Calculated properties

- N-vacancy–2H complex near the interface of a Si3N4 overlayer on the polar GaN faces, interface 2, GaN (000-1) (N face)/amorphous Si3N4, d = 1.4 Å into the Si3N4: DFT-HSE06 (remark: one site in one model; the passivant doesn't stay bonded at the defect; this method missed its lab check) isotropic Si-29 hyperfine coupling of the atom with the most spin (charge state +2) -694.7 MHz
- V_O defect in the interface region of SiO2 on Si(111), at a depth of 2.4 Å in amorphous SiO2 from interface 1, 2-fold coordinated by Si: DFT-HSE06 (remark: one site in one model; the carrier is trapped on other atoms nearby; its rebonding leaves an atom further out short of a bond; this method missed its lab check) isotropic Si-29 hyperfine coupling of the atom with the most spin (charge state +1) -305.2 MHz
- interstitial H near the interface of pseudomorphic Si on Si0.75Ge0.25(001), 2.7 Å into Si0.75Ge0.25 from interface 1, Si coordination 2 (charge +1) and 1 (charge -1): DFT-HSE06 (remark: one site in one model; this method missed its lab check) isotropic Si-29 hyperfine coupling of the atom with the most spin (charge state 0) -119.5 MHz